InGaAs2 [Pmc21], (010) surface, 7.2 Å film by LDA → electron affinity (EA) 4.16 eV